Simulation summary

When Zr(NMe2)4 adsorbed on fluorinated monoclinic ZrO2(-111), with 18.0 F per nm² (coverage 0.75 × 10¹⁴ cm⁻², molecular state) is calculated with rev-vdW-DF2//r2SCAN+rVV10 (remark: not checked against measurements; the surface is metastable, as it has a lower form; a bond of the surface opens), the E_slab+ads − E_slab − E_ads,free is -2.20 eV.
We ran RPBE-D3//r2SCAN+rVV10 on adsorbed WCl₆ on alpha-quartz SiO₂(0001), 9.7 geminal SiOH/nm² (coverage 0.70 × 10¹⁴ cm⁻², molecular state) (remark: the same calculation in r2SCAN+rVV10 missed its lab check) and found that its E_slab+ads − E_slab − E_ads,free is -0.40 eV.
When SiMe3Cl adsorbed on fluorinated wurtzite ZnO(10-10), with 11.9 F per nm² (coverage 0.75 × 10¹⁴ cm⁻², molecular state) is calculated with r2SCAN+rVV10 (remark: not checked against measurements; the surface is metastable, as it has a lower form; at best metastable, as a reacted form is lower in r2SCAN+rVV10; a bond of the surface opens), the E_slab+ads − E_slab − E_ads,free is -0.75 eV.
When SiH₃(NiPr₂) adsorbed on the clean Pt(111) surface (coverage 0.94 × 10¹⁴ cm⁻², molecular state) is calculated with r2SCAN+rVV10 (remark: this method missed its lab check; at best metastable, as a reacted form is lower in r2SCAN+rVV10), the E_slab+ads − E_slab − E_ads,free is -1.03 eV.
We ran RPBE-D3//r2SCAN+rVV10 on Ti(NMe2)4 adsorbed on Ge(100)-(2×1), with one Cl on each dimer atom (coverage 0.78 × 10¹⁴ cm⁻², molecular state) (remark: not checked against measurements; the gap nearly closes, so it's sensitive to the cell and method; at best metastable, as a reacted form is lower in r2SCAN+rVV10) and found that its E_slab+ads − E_slab − E_ads,free is -0.58 eV.
We ran rev-vdW-DF2 on RuF4 adsorbed on Al-terminated RuAl(100) (remark: this method missed its lab check) and found that its chemisorption or physisorption energy (negative if bound) is -8.38 eV and its E_form (ref. Ru(s), HF(g), H₂(g)) is -4.31 eV.
When SiHMe3 adsorbed on bare Ru(0001) (coverage 0.99 × 10¹⁴ cm⁻², molecular state) is calculated with r2SCAN+rVV10 (remark: this method missed its lab check; at best metastable, as a reacted form is lower in r2SCAN+rVV10), the E_slab+ads − E_slab − E_ads,free is -0.57 eV.
We ran ωB97M-V//r2SCAN+rVV10 on H₂O on β-Si₃N₄(0001) with surface coverages of 6.0 NH₂/nm² and 6.0 NH/nm² (coverage 0.67 × 10¹⁴ cm⁻², molecular state) (remark: not checked against measurements) and found that its E_slab+ads − E_slab − E_ads,free is -0.50 eV.
When HI/Mo₃Si(110) (Si-terminated) is calculated with optB88-vdW//rev-vdW-DF2 (remark: the same calculation in rev-vdW-DF2 missed its lab check; some starts fell apart, so it may be short-lived), the chemisorption or physisorption energy (negative if bound) is -0.55 eV.
When CH3 adsorbed on Ir(111) precovered with 13.6 F per nm² (1.03 nm² cell) is calculated with RPBE//rev-vdW-DF2 (remark: the same calculation in rev-vdW-DF2 missed its lab check on clean surfaces), the chemisorption or physisorption energy (negative if bound) is -1.57 eV and the coverage-induced change in adsorption energy from the clean surface (positive if weaker) is 0.12 eV.
We ran r2SCAN+rVV10//rev-vdW-DF2 on RhCl(CO)2 adsorbed on Rh(111) (remark: the same calculation in rev-vdW-DF2 missed its lab check; the slab's lower magnetic state isn't used) and found that its chemisorption or physisorption energy (negative if bound) is -4.14 eV and its E_f [Rh(s)/CH₄(g)/H₂O(g)/HCl(g)/H₂(g) references] is 1.51 eV.
We ran HSE06-D3//r2SCAN+rVV10 on NH2 adsorbed on bare AlN(10-10) (coverage 1.08 per nm², intact) (remark: not checked against measurements) and found that its E_slab+ads − E_slab − E_ads,free is -2.66 eV.
We ran vdW-DF2 on trimethyl(pyrrolidino)silane adsorbed on bare Co(0001) (coverage 0.68 × 10¹⁴ cm⁻², molecular state) (remark: the same calculation in r2SCAN+rVV10 missed its lab check; at best metastable, as a reacted form is lower in r2SCAN+rVV10) and found that its E_slab+ads − E_slab − E_ads,free is -0.67 eV.
We ran rev-vdW-DF2//r2SCAN+rVV10 on NH₃ adsorbate on a bare α-Al₂O₃(0001) slab (coverage 0.73 × 10¹⁴ cm⁻², molecular state) and found that its E_slab+ads − E_slab − E_ads,free is -1.68 eV.
When AlMe2Cl adsorbed on chlorinated rutile TiO2(110), with 2.6 terminal Cl and 2.6 bridging Cl per nm² (coverage 0.87 × 10¹⁴ cm⁻², molecular state) is calculated with RPA+rSE@PBEsol//r2SCAN+rVV10 (remark: not checked against measurements; depends on the slab's thickness; counts from the monomer, though the vapour can be largely dimers; at best metastable, as a reacted form is lower in r2SCAN+rVV10), the E_slab+ads − E_slab − E_ads,free is -2.12 eV.
We ran ωB97M-V//r2SCAN+rVV10 on AlMe2Cl adsorbed on Si(111), with one H on each top Si atom (coverage 0.87 per nm², intact) (remark: not checked against measurements; counts from the monomer, though the vapour can be largely dimers) and found that its E_slab+ads − E_slab − E_ads,free is -0.48 eV.
We ran vdW-DF2 on HfF₄ on θ = 0.5 ML O (threefold hollows, 2×1) on Mo(110) (coverage 0.89 × 10¹⁴ cm⁻², molecular state) (remark: not checked against measurements) and found that its E_slab+ads − E_slab − E_ads,free is -1.44 eV.
We ran optB88-vdW//rev-vdW-DF2 on Ti(CH3)2Cp2 adsorbed on Si-terminated C54-TiSi2(111) (remark: the same calculation in rev-vdW-DF2 missed its lab check) and found that its chemisorption or physisorption energy (negative if bound) is -0.81 eV and its E_form (ref. Ti(s), CH₄(g), H₂(g)) is 10.47 eV.
When BF₃ adsorbed on the fluorinated m-HfO₂(-111) surface with a surface F density of 18.3 nm⁻² (coverage 0.76 × 10¹⁴ cm⁻², molecular state) is calculated with HSE06-D3//r2SCAN+rVV10 (remark: not checked against measurements; the surface is metastable, as it has a lower form; a bond of the surface opens), the E_slab+ads − E_slab − E_ads,free is -0.53 eV.
We ran RPBE//rev-vdW-DF2 on (CH3)2NNH2 adsorbed on N-terminated ε-TaN(10-11) (remark: the same calculation in rev-vdW-DF2 missed its lab check) and found that its chemisorption or physisorption energy (negative if bound) is -0.90 eV and its E_form (ref. CH₄(g), NH₃(g), H₂(g)) is 3.01 eV.
When atomic Cl adsorbed on bare diamond(100), with symmetric dimers (2×1) (adsorbate surface density 0.99 × 10¹⁸ m⁻²) is calculated with rev-vdW-DF2//r2SCAN+rVV10 (remark: the same calculation in r2SCAN+rVV10 missed its lab check), the E_slab+ads − E_slab − E_ads,free is -3.08 eV and the binding energy relative to ½ Cl₂ (negative = more stable than ½ Cl₂) is -1.67 eV.
When atomic H adsorbed on bare amorphous InGaZnO4 (coverage 0.86 per nm²) is calculated with RPBE-D3//r2SCAN+rVV10 (remark: not checked against measurements; a self-trapped state could be lower; the gap nearly closes, so it's sensitive to the cell and method; one small patch, and a learned potential made the glass), the E_slab+ads − E_slab − E_ads,free is -2.88 eV and the binding energy relative to ½ H₂ (negative = more stable than ½ H₂) is -0.59 eV.
When atomic N adsorbed on a free monolayer of h-BN (adsorbate surface density 0.74 × 10¹⁸ m⁻²) is calculated with RPBE-D3//r2SCAN+rVV10 (remark: not checked against measurements), the E_slab+ads − E_slab − E_ads,free is -0.42 eV and the binding energy relative to ½ N₂ (negative = more stable than ½ N₂) is 4.64 eV.
We ran rev-vdW-DF2 on CH₃I adsorbed on the clean Cu(111) surface (coverage 1.14 × 10¹⁴ cm⁻², molecular state) (remark: the same calculation in r2SCAN+rVV10 missed its lab check) and found that its E_slab+ads − E_slab − E_ads,free is -0.58 eV.
When HNEt2 adsorbed on Si0.5Ge0.5(100)-(2×1), with one H on each dimer atom (coverage 0.82 × 10¹⁴ cm⁻², molecular state) is calculated with HSE06-D3//r2SCAN+rVV10 (remark: not checked against measurements; one random arrangement of the alloy), the E_slab+ads − E_slab − E_ads,free is -0.45 eV.